Simulation summary

At the r²SCAN+rVV10 level, the reaction Si-F + HCl → Si-Cl + HF of one molecule with one Si-F bond in amorphous silicon oxyfluoride (SiOF) whose F atomic fraction is 7% (represented by Si₃₆F₈O₆₈) (cleavage of one 1.58 Å bond chosen for a low-lying transition state, the Si under attack having one F neighbor at 1.58 Å and three O at 1.60, 1.61 and 1.61 Å, the leaving F bonded to 1 Si) (remark: this method missed its lab check on reaction energies; the glass is a bond-switching model) shows a ΔGr (byproduct removed to the gas phase, T = 25 °C, pi = 1 bar for every gas) of 0.59 eV, a ΔGr (byproduct removed to the gas phase, T = 400 °C, pi = 1 bar for every gas) of 0.60 eV and a ΔGr (byproduct removed to the gas phase, T = 900 °C, pi = 1 bar for every gas) of 0.61 eV.

At the HSE06 on r²SCAN+rVV10 geometries level, an SnS-type monolayer of SnS (at +2% strain along the armchair axis with the other axis held, in a form with no polar shift, on the polar form's lattice) (remark: not checked against measurements) shows an energy referenced to the polar state of 168.79 meV per 4-atom cell.

At the LC-ωPBE-D3(BJ)/SMD//B3LYP-D4 level, the SiH(OH)₂-NHSiH₃ + H2O reaction in aqueous solution (Si–N cleavage, silicon nitride cluster model) (+3 explicit H2O, pure H2O, direct, no adduct) (remark: this method missed its lab check) shows a complexation free energy at 25 °C (reactant complex minus separated reactants) of 15.2 kJ/mol, a transition-state free energy at 25 °C for silicon–oxygen bond formation, silicon–nitrogen bond cleavage and 3 hydrogen transfers, referenced to infinitely separated reactants of 83.0 kJ/mol and a relative Gibbs energy of the post-reaction complex (25 °C, separated reactants as zero) of -15.1 kJ/mol.

At the r²SCAN level, GaN in the P63mc structure containing 6.1×10²⁰ silicon impurities per cubic centimeter on 1.39% of the gallium lattice positions (regularly spaced neutral dopants, constrained to the pristine r2SCAN cell, no SO coupling) (remark: the same calculation in HSE06 missed its lab check) shows an optical bandgap increase with EF raised rigidly in the undoped host bands to give the same electron count of 1.088 eV, an optical effective mass for the same electron doping modeled by a rigid Fermi-level shift in the undoped host of 0.370 m0 and a bare plasma energy for the same number of electrons in the rigid bands of the undoped host of 1.51 eV.

At the r²SCAN+rVV10 level, atomic O adsorbed on hydroxylated wurtzite ZnO(10-10), with 3.0 terminal OH, 3.0 bridging OH and 3.0 H2O per nm² (surface coverage 0.75 /nm²) (remark: at best metastable, as a reacted form is lower in r2SCAN+rVV10; a bond of the surface opens) shows a shortest bond from adsorbate O to surface Zn of 2.03 Å and a shortest interfacial O–O bond (adsorbate–surface) of 1.48 Å.

At the RPBE level, a single Co adatom on Ru(0001) (unreacted with the surface) (remark: the same calculation in r2SCAN+rVV10 missed its lab check) shows a single-atom adsorption strength relative to the gas-phase atom (higher = more strongly bound) of 3.54 eV.

At the B2GP-PLYP-D3(BJ)//ωB97X-D3(BJ) level, the reaction InCl₂(NC₄H₈)(g) + e⁻ → InCl(NC₄H₈)⁺(g, loosely bound complex) + Cl(g) + 2e⁻ (ligand: pyrrolidino) (remark: not checked against measurements) shows a thermochemical threshold at 0 K of 8.45 eV.

According to PBEsol (partly with r²SCAN force constants) + T-matrix and Boltzmann transport, Al on Ga's site in wurtzite GaN (P63mc) (neutral, 1e20 defects/cm³) (remark: the same calculation in r2SCAN missed its lab check) has an average phonon-defect scattering rate at 1 THz due to the mass difference only of 0.018 ns⁻¹, an average phonon-defect scattering rate at 1.5 THz due to the mass difference only of 0.088 ns⁻¹, an average phonon-defect scattering rate at 2 THz due to the mass difference only of 0.27 ns⁻¹, an average phonon-defect scattering rate at 3 THz due to the mass difference only of 1.4 ns⁻¹, an average phonon-defect scattering rate at 4 THz due to the mass difference only of 5.3 ns⁻¹ and an average phonon-defect scattering rate at 6 THz due to the mass difference only of 38 ns⁻¹.

According to rev-vdW-DF2, Ti_5 on clean α-Al₂O₃(0001) (most stable cluster geometry obtained, surface reaction not included) (remark: the same calculation in r2SCAN+rVV10 missed its lab check; a much lower form may have been missed) has a −E_form per atom of the adsorbed cluster, relative to isolated adatoms (positive = stable) of 0.85 eV, a dissociation energy for loss of one atom as an isolated adatom of 0.97 eV, an E/atom above the bulk metal of 1.05 eV, a cohesive energy per atom of the adsorbed cluster, including its bonding to the surface, vs. free atoms (positive = bound) of 4.34 eV and a fragmentation energy into adsorbed clusters of 3 and 2 atoms of 1.19 eV.

At the r²SCAN level, an O atom (bonded to 1 In and 2 Ga; 3.01 Å from the defect) at an O vacancy holding two H (charge +2; as one H on metal and a hydroxyl; the missing O was bonded to 1 In, 1 Ga and 1 Zn; nearest metals Ga at 1.8 Å, In at 2.1 Å, Zn at 2.6 Å, Ga at 3.1 Å and Zn at 3.8 Å) in low-density non-crystalline InGaZnO₄ (mass density 4.75 g/cm³) (remark: not checked against measurements; a learned potential made the glass; without the cell's charged background, about 0.2 eV higher per unit of positive charge; with the core hole its sign may differ) shows an initial-state O 1s binding energy relative to the average for oxygen in the defect-free film of -0.12 eV and a change in the atom's initial-state O 1s binding energy on introducing the defect of 0.13 eV.

According to r²SCAN+rVV10, Sc-substituted wurtzite GaN (8.33% cation-site substitution) ((0001) film, -2% epitaxial strain, one Ga₄₄Sc₄N₄₈ SQS supercell) has an effective CN of Ga of 4.0, a mean bond distance of Ga to its bonded neighbours of 1.930 Å, an effective CN of Sc of 4.0, a mean bond distance of Sc to its bonded neighbours of 2.043 Å, an effective CN of N of 4.0 and a mean bond distance of N to its bonded neighbours of 1.936 Å.

According to r²SCAN+rVV10, the reaction O-Hf(NEtMe)3* → O-HfH(NEtMe)2* + MeN=CHMe (β-hydride elimination; following O-H* + Hf(NEtMe)4 → O-Hf(NEtMe)3* + HNEtMe; the grafted Hf is bonded to two O of the surface) on hydroxylated m-HfO₂(1̄11) with 2.3 terminal and 2.3 bridging OH groups per nm² (1.31 nm² slab cell) has a zero-point energy difference between transition state and initial state of -0.16 eV and a ZPE contribution to the reaction energy, taken to the separated products of -0.17 eV.

At the r²SCAN level, the Sigma 17 (530)[001] symmetric tilt CSL boundary in iron (BCC) (remark: not checked against measurements; r2SCAN probably overstates its magnetism) shows a work of separation W_sep to relaxed, clean crystal surfaces of 3.75 J/m2.

At the r²SCAN level, an In atom (bonded to 6 O; 3.77 Å from the defect) at an O vacancy (charge +2; the missing O was bonded to 2 In and 1 Ga; nearest metals Ga at 1.8 Å, In at 2.5 Å, In at 2.6 Å, In at 2.9 Å and In at 3.4 Å) in amorphous In-Ga oxide (In:Ga = 2:1) (remark: not checked against measurements; a learned potential made the glass; includes a lasting rearrangement of the glass; without the cell's charged background, about 0.2 eV higher per unit of positive charge; with the core hole its sign may differ) shows an initial-state In 1s binding energy relative to the average for indium in the defect-free film of 0.09 eV and a change in the atom's initial-state In 1s binding energy on introducing the defect of -0.06 eV.

At the rev-vdW-DF2 level, the reaction CH3NH2* → CH2NH2* + H* on W(110) (remark: this method missed its lab check) shows an ETS − EIS, with the adsorbed reactant as initial state of 0.70 eV and a TS energy vs. gas-phase reactant of -0.69 eV.

At the rev-vdW-DF2 level, the reaction SiClN(CH3)2* → SiN(CH3)2* + Cl* on Co/Si-terminated CoSi(100) (remark: not checked against measurements) shows an energy change of the surface reaction, each species adsorbed on its own of 0.38 eV.

At the r²SCAN ΔSCF level, an Al atom (bonded to 1 O at 1.88 Å, 1 N at 2.00 Å and 3 Ti at 2.81 to 2.98 Å; bonded to the added N; in the electrode's outer plane) at interstitial N (0.4 Å outside the electrode's outer plane) in a stack of m-phase HfO₂(001) contacted on both sides by Ti₃AlC(001) (remark: atoms' shifts narrowly missed their lab check; one small model of the interface; the stack's own moments are left out; the frozen core made Al's shifts 12% off in test molecules) shows an EB(Al 2p, with defect) − EB(Al 2p, same atom without defect) of 0.53 eV.

According to rev-vdW-DF2//r²SCAN+rVV10, the reaction NH2(surface) + HCl(g) → Cl(surface) + NH3(g) on rearranged form of α-cristobalite SiO2(101) with NH2, after replacing 2.5 NH2 per nm² by Cl (lateral cell area of 1.63 nm²) (remark: not checked against measurements; the surface is metastable, as it has a lower form) has a mean ΔE_rxn from zero up to this coverage of -0.27 eV and an interval-averaged reaction energy (coverage from 1.2/nm² to the current coverage) of -0.27 eV.

According to binary-encounter-Bethe (BEB) theory on Hartree-Fock orbitals with an ωB97M-V threshold, gaseous SiCl3(NHtBu) (name: (tert-butylamino)trichlorosilane) (remark: not checked against measurements) has an electron-impact total ionization cross section (TICS) at 70 eV of 23.5 Å², an electron-impact total ionization cross section (TICS) at 100 eV of 22.9 Å², an electron-impact total ionization cross section (TICS) at 200 eV of 18.1 Å², an electron-impact total ionization cross section (TICS) at 500 eV of 10.5 Å² and an electron-impact total ionization cross section (TICS) at 1000 eV of 6.35 Å².

At the r²SCAN-D4/SMD//B3LYP-D4 level, the rupture of the Si–N linkage upon HF₂⁻ attack on Si(NH₂)₂(OH)–N(SiH₃)₂ (a molecular model of silicon nitride) in aqueous media (3 additional explicit water molecules, 1 M etchant, associative mechanism) (remark: this method missed its lab check; in ωB97M-V/SMD it lies below a neighboring minimum, so is no barrier from that side) shows a Gibbs free energy change from the isolated reactants to the second transition state (involving 2 H transfers) at 25 °C of 8.1 kJ/mol.

At the rev-vdW-DF2 level, the band of the bend of SiH bonded to Ge and two Si (mixed with the bend of SiH bonded to three Si; 2 modes per cell) at the reacting site after the step Cl* + H* → HCl(g) (at two bonded surface atoms (Si-Cl and Ge-H)) on otherwise hydrogen-terminated Si(110) surface (lateral cell size 1.3 nm²) (remark: not checked against measurements; the product may have lower forms) shows an IR band intensity per simulation cell (electric field along the surface normal) of 1.8 km/mol.

According to r²SCAN on r²SCAN+rVV10 geometries, 180° domain wall on (010) in ferroelectric orthorhombic Pca2_1 ZrO₂ with Si substituted for Zr at the wall (opposite tetragonal-mode signs in the two domains, no polar-layer offset (locally Pbca), q = 0, defect at nonpolar parent coordinates (0, 0, 0), 54 Å² of DW per defect) (remark: not checked against measurements) has an E_bind (defect–wall, positive when attractive) of 0.013 eV and an absolute value of the defect energy difference between the two domains of 0.001 eV.

At the optB88-vdW//rev-vdW-DF2 level, the reaction CH3CCH2* → CH2CCH2* + H* on Cu(111) (remark: not checked against measurements) shows an energy change of the surface reaction, each species adsorbed on its own of 0.52 eV.

According to HSE06//r²SCAN+rVV10, Ge(100) slab with HBr uptake of 3.1 molecules per square nanometre, built from the bare p(2×2) surface with buckled dimers (lateral cell area of 1.28 nm²) (remark: r2SCAN+rVV10 missed its lab check on level shifts) has a valence band maximum of the slab's upper half relative to vacuum of -6.04 eV and an E_LUMO − E_vac for the upper half of the slab of -4.26 eV.

According to r²SCAN+rVV10//rev-vdW-DF2, c-[CH₂CH₂CHCHCH] adsorbed on TaSi₂(101̄2) with Si termination (remark: the same calculation in rev-vdW-DF2 missed its lab check) has an E_form using CH₄ gas and H₂ gas as references of 4.56 eV.

According to optB88-vdW//rev-vdW-DF2, the reaction star-C4* → CCC* + C* on Al/Co-terminated CoAl(110) (star-C4: three bare carbon atoms around a fourth) (remark: the same calculation in rev-vdW-DF2 missed its lab check; the program warned about an electronic state) has an ETS − EIS, with the adsorbed reactant as initial state of 0.58 eV.

At the GGA-PBEsol level, substitutional gold in Ni (remark: the same calculation in RPBE missed its lab check) shows a principal value of the isotropic elastic dipole tensor, P (positive = expansive) of 10.4 eV.

At the ωB97M-V/SMD//B3LYP-D4 level, the aqueous cleavage of the Hf-N bond of Hf(NH2)3-NHHf(NH2)3 (a cluster model of a nitrogen-rich nitride of Hf) by H3PO4 (3 further explicit waters, etchant at 1 mol/L, a path on which the metal first binds the new group) (remark: this method missed its lab check; another path, with a much lower barrier, may be taken instead; the metal has fewer neighbors than in many solids, so may react far more easily than its film; the metal may hold too few waters; ωB97M-V's barriers on metals are below measured ones; forms with a further bridge, which can be much lower, were left out) shows a contribution of the gas-phase electronic energy to Δ‡G at T = 25 °C of 126.2 kJ/mol, a continuum solvation contribution to ΔG‡ at 25 °C of -39.0 kJ/mol, a contribution of the zero-point energy change to the free energy of activation at 25 °C of -11.6 kJ/mol, a thermal enthalpy correction to ΔG‡ (excluding ZPE) at 25 °C of -0.8 kJ/mol and an entropic barrier −TΔS‡ at 25 °C of 1.9 kJ/mol.

At the r²SCAN-D4//ωB97X-D3(BJ) level, the gas-phase ion-pair formation e⁻ + SbMe2(NHMe) → SbMe(NHMe)⁺ + CH3⁻ + e⁻ (remark: not checked against measurements) shows a thermochemical threshold at 0 K of 8.90 eV.

According to ωB97M-V//ωB97X-D3(BJ), removal of one neutral chlorine atom from gaseous NbCl₅(CO)⁻ to leave NbCl₄(CO)⁻ (remark: not checked against measurements) has a reaction energy for dissociation at 0 K of 3.11 eV.

According to PBEsol on rescaled r²SCAN geometries (VASP), Be on Al's site at the intrinsic stacking fault on (111) in AlP (F-43m) (charge -1) (remark: not checked against measurements; uncertain by about 0.005 eV from the potential step across the fault) has a dopant segregation energy at the site closest to the fault plane, taken from the side of the polar fault with the lower dopant energy, negative values meaning segregation is favored of 0.049 eV and a minimum segregation energy over sites near the planar fault, for the side of the polar fault on which the defect has the lower energy, negative if bound to the fault of -0.001 eV.

At the RPBE//rev-vdW-DF2 level, the splitting of surface-bound SiH₃N(CH₃)₂ into surface-bound SiH₂N(CH₃)₂ and H on the Ni/Si-terminated (111) face of NiSi already carrying 2.6 adsorbed silicon atoms per square nanometer (simulation cell of 1.16 nm² in the surface plane) (remark: the saddle is mainly another motion than the bond's breaking; the clean surface's value is doubtful; it binds differently on the clean surface) shows a coverage-induced shift of the transition-state energy from its clean-surface value, both relative to the gas phase of 0.60 eV.